crystal & space group & case & method & remark & result \\
\hline
monoclinic InAl3GaBP6 & Cm & - & HSE06 & - & calculated density 3.255 g/cm^3; mean nearest-neighbour distance 2.246 Å; a-axis length 19.86 Å; lattice parameter b 3.797 Å; length of lattice vector c 6.626 Å; lattice angle β of the conventional cell 109.3 ° \\
orthorhombic CaAg2SiSe4 & I222 & (100)-oriented surface, 14.1-Å-thick slab & r2SCAN+D3(BJ) & doubtful: the cells may differ in a second way, such as a distortion that only some of them made, so their differences needn't come from the stated change & calculated Eg (direct) 0.933 eV \\
trigonal NbWV2S8 & P3m1 & - & r2SCAN & - & DOS within ~0.4 eV of EF 0.253 states/eV per atom; spin polarisation in the vicinity of the Fermi level -40.65 %; highest spin moment of any atom 0.972 μB \\
Mo2C & R-3m & (11-20) surface, 5.9 Å film & r2SCAN+SOC & - & specific surface energy 3.28 J/m2 \\
rhombohedral AuAg4 & R-3m & (10-11)-oriented surface, 9.9-Å-thick slab & HSE12s & - & workfunction 4.22 eV \\
orthorhombic LaY2RhPd2Sn3 & Amm2 & (010)-oriented surface, 6.5-Å-thick slab & r2SCAN & - & specific surface energy 1.30 J/m2 \\
tetragonal CrCo4 & I4/m & - & r2SCAN & doubtful & total magnetic moment per atom 0.87 μ_B/atom \\
tetragonal Ti2NbVPt12 & I4/mmm & - & r2SCAN & - & calculated density 17.58 g/cm^3; mean nearest-neighbour distance 2.753 Å; a-axis length 5.561 Å; length of lattice vector c 15.77 Å; average distance between V and its 12 nearest neighbours 2.792 Å; average distance between Nb and its 12 nearest neighbours 2.787 Å \\
tetragonal MoNi2Si2 & P4/mbm & (100)-oriented surface, 13.4-Å-thick slab & MACE-MPA-0 (machine-learned potential) & - & specific surface energy 2.25 J/m2 \\
rhombohedral Li2IrCl6 (lithium hexachloroiridate(IV)) & R-3 & S_Cl defect, 4.17% S substitution & r2SCAN+rVV10 & doubtful & DOS within ~0.4 eV of EF 0.367 states/eV per atom; spin polarisation in the vicinity of the Fermi level -51.58 %; net μ_spin per cell 1 μB; highest spin moment of any atom 0.646 μB \\
monoclinic WMoSSe3 & P2_1/m & - & rVV10 & - & volume 20.7 A^3/atom \\
orthorhombic Mn6Co5Ga & Cmmm & - & PBEsol & - & volume 11.5 A^3/atom \\